{"compound": "cleavage of SiH2I2* into SiHI2* and H* on the (111) face of Ni/Si-terminated NiSi predosed with 1.9 Me-amd per square nanometre", "system": "1.54 nm² cell, Me-amd: N,N'-dimethylacetamidinate", "method": "optB88-vdW//rev-vdW-DF2", "remark": "the same calculation in rev-vdW-DF2 missed its lab check on clean surfaces' barriers; the layer rearranges into a higher form than its reference, and a lower one may exist; the search may have missed a lower arrangement of the layer; getting through the layer probably has a higher barrier; only an estimate, as no saddle converged", "reverse activation barrier from the separately adsorbed products [eV]": 1.54, "energy of the transition state relative to the gas-phase reactant [eV]": -0.47}
{"compound": "Ga-doped polar orthorhombic ZrO2 (Pca2₁) with Ga on 6.25% of cation sites and charge-compensating vacancies on 1.56% of O sites", "system": "+1% biaxially strained (001) film, disorder represented by a single Zr30Ga2O63 SQS, concerted polarization flip along the tetragonal pathway", "method": "HSE06 on r2SCAN+rVV10 geometries", "remark": "not checked against measurements; the reversed state isn't stable", "barrier to reach the tetragonal phase [meV per formula unit]": 10.8}
{"compound": "interstitial H in amorphous In-Ga-Sn-Zn oxide (In:Ga:Sn:Zn = 2:1:1:2)", "system": "145-atom cell, configuration 4", "method": "HSE06 (relaxed in HSE06)", "remark": "a learned potential made the glass; not checked against measurements; the RPA puts such levels lower in energy", "transition level below conduction band (+1/-1, between each charge's most stable site, counting only the hydride at -1) [eV]": -1.10, "transition level below conduction band (+1/-1, between each charge's most stable site) [eV]": -0.78}
{"compound": "hexagonal La2O3", "space_group": "No. 164", "system": "titanium-for-lanthanum substitution, overall spin moment 1 μB when the defect charge is 0, 0 μB when it is -1, metastable arrangement when it is -1", "method": "DFT-HSE06", "remark": "a lower electronic state was found; such energies were too low in their lab check", "vertical photoionization energy (electron release from charge -1) [eV]": 1.31}
{"compound": "threefold-coordinated Si atom with one dangling bond and three O neighbours, near the interface between SiO2 and Si0.75Ge0.25(110) strained to the Si lattice", "system": "4.3 Å into the amorphous SiO2 from interface 2, total charge 0, reaction: Si-H + HF → Si-F + H2", "method": "HSE06 + transition-state theory with a kT/h prefactor", "remark": "one path at one site in one model; the products have a lower arrangement; not checked against measurements", "log10 of the zero-point-corrected reverse rate per second (at 125 °C)": -18.5, "log10 of the zero-point-corrected reverse rate per second (at 400 °C)": -5.4}
{"compound": "reaction Ru(cod)(CO)3* → Ru(cyclo[CCH2CH2CHCHCH2CH2CH])(CO)3* + H* on Ru(0001) precovered with 1.3 cod per nm²", "system": "1.59 nm² cell, cod: 1,5-cyclooctadiene", "method": "optB88-vdW//rev-vdW-DF2", "remark": "the same calculation in rev-vdW-DF2 missed its lab check on clean surfaces' barriers; only an estimate, as no saddle converged", "energy of the transition state relative to the gas-phase reactant [eV]": -3.26, "energy of the transition state less that on the clean surface, both relative to the gas [eV]": 0.17}
{"compound": "WN", "space_group": "No. 221", "system": "palladium-for-tungsten substitution", "method": "DFT-r2SCAN", "remark": "not checked against measurements", "solution energy (against bulk Pd and bulk W) [eV]": 3.36}
{"compound": "the reaction Ir(MeCp)(cod)* → Ir(cyclo[CCH2CH2CHCHCH2CH2CH])(MeCp)* + H* on Ir(111) precovered with 5.0 O per nm²", "system": "1.61 nm² cell, cod: 1,5-cyclooctadiene", "method": "rev-vdW-DF2", "C-H distance in the transition state (breaking bond) [Å]": 1.76, "magnitude of the transition state's imaginary frequency (rigid slab) [cm-1]": 750, "net Bader charge on the adsorbate in the transition state [e]": 0.35, "zero-point correction to the forward barrier [eV]": -0.21}
{"compound": "adsorbed F2 on rutile TiO2(110) after fluorination to 5.2 terminal plus 5.2 bridging F per nm²", "system": "coverage 0.87 per nm², reacted: split into 2 × F (on Ti), 1 F-F bond opened", "method": "rev-vdW-DF2//r2SCAN+rVV10", "remark": "not checked against measurements; depends on the slab's thickness; the surface is metastable, as it has a lower form; other products may be lower", "reactive adsorption energy from the gas (negative if exothermic) [eV]": -1.76}
{"compound": "alpha-Al2O3", "space_group": "R-3c", "system": "Pt on Al's site, net spin 1 μB at charge 0 and 2 μB at charge -1", "method": "DD-r2SCAN", "remark": "from an extrapolated curve; such barriers missed their lab check, and real ones can be far lower", "classical capture barrier from the configuration-coordinate curves (hole capture at charge -1) [eV]": 2.46}
{"compound": "zinc-blende GaP", "space_group": "F-43m", "system": "Cd on Ga's site next to interstitial H, charge -1, spin 1/2, about C3v symmetry, nucleus: H with 1 P at 1.51 Å, part of the defect and with the most spin", "method": "DFT-HSE06", "remark": "this charge is never the stable one", "principal ¹H hyperfine value (smallest in size) [MHz]": 315, "principal ¹H hyperfine value (middle in size) [MHz]": 315, "principal ¹H hyperfine value (largest in size) [MHz]": 318}
{"compound": "amorphous oxide with a metal composition of In:Ga:Zn = 5:1:6", "system": "In atom (with a share of the trapped electrons; neighbours O at 2.07, 2.12, 2.14 and 2.16 Å; nearest metal In at 3.02 Å; 1.91 Å from the defect) at an O vacancy (charge 0; the missing O was bonded to 2 In and 2 Zn; nearest metals In at 1.8 Å, In at 1.9 Å, Zn at 2.0 Å, Zn at 2.6 Å and Ga at 3.7 Å)", "method": "r2SCAN ΔSCF", "remark": "not checked against measurements; a learned potential made the glass", "core-level In 3d binding-energy shift (relative to its element's mean in the defect-free film) [eV]": 0.11}